Simulation summary

DFT-PBE predicts that a S atom occupying a N lattice site in TaN (tantalum nitride) in P6_3/mmc (6.25% S substitution) has a N(E) within ~0.4 eV of EF of 0.256 states/eV per atom.